Compound & Space group & Case & expt. & Theory & Remark & Result \\
\hline
Sn6Ge3Si5 & P1 & Al substituting for Sn (site 5 of 6), 1 in 12 & - & PBE & doubtful & density of electronic states g(E) within roughly 0.4 eV on either side of the Fermi level 0.120 states/eV per atom \\
orthorhombic SiGe(010) & Ama2 & 11.1 Å film with H-terminated surfaces & - & PBEsol & - & calculated direct gap Eg,dir 0.993 eV \\
trigonal MgZn2S2Se & P3m1 & at a (0001) biaxial strain of +1.5%, indices referred to the ordered structure's axes & - & PBE & - & cell parameter a 4.040 Å; lattice parameter c 9.645 Å \\
orthorhombic CoNi4AlSi4 (cobalt nickel aluminum silicide) & Cmmm & - & - & LDA & doubtful: it includes the strain energy of another functional's geometry & excess enthalpy over a mechanical mixture of Cmmm CoNi4Al5 and Cmmm CoNi4Si5 -20.93 meV atom⁻¹ \\
hexagonal HfZr3Nb2N6 (hafnium zirconium niobium nitride) & P-6m2 & Sn at the Zr position (site 1 of 2), 8.33% Sn doping & - & r2SCAN & - & cell parameter a 3.100 Å; lattice parameter c 16.68 Å; average distance from the dopant site to its 6 nearest neighbors 2.401 Å; atomic volume change ΔΩ/Ω0 0.820 % \\
Sc2Pt3Si2 (scandium platinum silicide) & - & (010) surface slab, ≈13-Å-thick layer & - & LDA & - & density of electronic states g(E) within roughly 0.2 eV on either side of the Fermi level 0.420 states/eV per atom \\
cubic Sr-Bi compound SrBi3(111) & Pm-3m & 14.4 Å slab & - & revPBE+D3(BJ) & - & density of electronic states g(E) within roughly 0.2 eV on either side of the Fermi level 0.609 states/eV per atom \\
trigonal Ga3AsSb2 & P3m1 & - & - & PBEsol & - & cell parameter a 4.223 Å; lattice parameter c 10.34 Å; mass per unit volume 5.489 g/cm^3; mean distance to the closest neighbouring atom 2.547 Å; shortest interatomic contact 2.454 Å \\
hexagonal close-packed Ni(0001) & - & 18.1 Å slab & Ni (Fm-3m): mean surface energy 2.28 J/m² (crystal-vapor) & MEAM (force field) & - & surface energy σ 1.55 J/m^2 \\
BP & - & two-dimensional structure & - & GFN1-xTB (tight binding) & - & calculated band gap 0.85 eV \\
orthorhombic SnSO4 & Pnma & - & - & LDA & - & calculated direct gap Eg,dir 3.923 eV \\
rhombohedral Li2TaNbO6 (lithium tantalum niobium oxide) & R3 & neutral Nb-on-Li antisite (site 1 of 2), 40 atoms/cell & - & HSE06@PBE & - & calculated widest band gap in the vicinity of the Fermi level 3.583 eV; calculated HOMO-LUMO gap 1.353 eV \\
tetragonal La4MnFeCo2Si4 & I-42m & - & - & PET-OMat-S (machine-learned potential) & - & formation energy per atom -0.62 eV atom⁻¹ \\
cubic Pd-Zn-Al compound PdZnAl(110) & F-43m & 8.3 Å slab & - & PBEsol & - & mean distance to the closest neighbouring atom 2.488 Å; z_max − z_min of the slab's atomic positions 7.212 Å; shortest interatomic contact 2.407 Å \\
cubic Al-Ag compound Al3Ag & Pm-3m & neutral Ag-on-Al antisite, Al-rich limit, 32-atom supercell & - & PET-OMAD-S (machine-learned potential) & - & defect formation enthalpy ΔHf -0.53 eV \\
SnPbSe2 & P4/mmm & - & - & r2SCAN & - & excess enthalpy over a mechanical mixture of Fm-3m PbSe and Fm-3m SnSe 7.817 meV atom⁻¹ \\